Calculated properties

amorphous HfO2 with 6.7 OH groups/nm², surface Hf atom (bonded to 6 O, and to I of the adsorbate; 3.3 Å below the adsorbate-free surface's top heavy atom) beside intact adsorbed EtI, coverage = 0.84/nm2 by r²SCAN on r²SCAN+rVV10 geometries (remark: one small patch, and a learned potential made the glass) -> Bader charge of Hf (ground state) 2.59 e, Bader charge of Hf (with the core hole, counting its charge) 2.72 e
W (Im-3m), Hf on W's site at the coherent twin boundary on (112) by r²SCAN -> Bader charge of Hf (on the site nearest the fault plane) 1.34 e, distance from Hf to its nearest atom (on the site nearest the fault plane) 2.797 Å, Bader charge of Hf (far from the fault) 1.31 e, distance from Hf to its nearest atom (far from the fault) 2.784 Å, relaxation volume (far from the fault) 3.6 Å³
α-cristobalite SiO2(101) slab with single (Q3) silanols at a coverage of 4.9 nm⁻², Hf atom (in a molecule with no bond to the surface; bonded to 3 N and 5 C) of intact adsorbed HfCp(NMe2)3, coverage = 0.61/nm2 by r²SCAN on r²SCAN+rVV10 geometries -> Bader charge of Hf (ground state) 2.28 e, Bader charge of Hf (with the core hole, counting its charge) 2.23 e, adsorbate's gain of Bader electrons with the core hole (which overstates the charge transfer) 0.07
HfZrO4 (Pc, No. 7), Mg replacing Hf next to the O vacancy, polar orthorhombic phase, Hf and Zr in alternate (001) planes, charge -2, on the O site with 2 Hf at 2.13 to 2.25 Å and 2 Zr at 2.13 to 2.26 Å, atom: Hf with 6 O at 2.06 to 2.21 Å, 2.1 Å from the defect by r²SCAN (remark: the vacancy's electrons may be shared out unevenly) -> Bader charge of Hf (ground state) 2.13 e, change in the Bader charge of Hf (from the perfect crystal) -0.53 e
bare anatase TiO2(101), Hf atom (in Cl2Hf; bonded to 2 Cl, and to 4 O of the surface) of the adsorbed product of the step HfCl3* → HfCl2* + Cl* (earlier: HfCl4 dissociates at its bond to Cl), coverage 0.86 per nm² by r²SCAN on r²SCAN+rVV10 geometries (remark: the product may have lower forms) -> Bader charge of Hf (ground state) 2.52 e, Bader charge of Hf (with the core hole, counting its charge) 2.61 e, adsorbate's gain of Bader electrons with the core hole (which overstates the charge transfer) 0.52
one hafnium atom on a suspended hexagonal BN single layer with one boron monovacancy, as adsorbed by r²SCAN+rVV10 -> Bader charge of Hf 1.70 e, Hirshfeld moment of Hf 0.90 μB, net spin moment 1 μB, shortest Hf-N distance 1.97 Å
monoclinic HfO2(010) between Pt(111) electrodes, Hf atom (bonded to 4 O at 1.97 to 2.12 Å and 2 Pt at 2.67 to 3.29 Å; 2.7 Å into the monoclinic HfO2(010) from the electrode's outer plane) in a stack by r²SCAN (remark: one small model of the interface) -> Bader charge of Hf (ground state) 2.53 e, gain of electrons on the atom with a core hole (in the bands within about 1 eV of the Fermi level) 0.13
hydroxylated bixbyite In2O3(111), with 3.4 bridging OH per nm², Hf atom (in C6H18HfN3; bonded to 3 N, and to 2 O of the surface) of the adsorbed product of the step O-H* + Hf(NMe2)4 → O-Hf(NMe2)3* + HNMe2, coverage 0.56 per nm² by r²SCAN on r²SCAN+rVV10 geometries (remark: the product may have lower forms) -> Bader charge of Hf (ground state) 2.45 e, Bader charge of Hf (with the core hole, counting its charge) 2.48 e, adsorbate's gain of Bader electrons with the core hole (which overstates the charge transfer) 0.30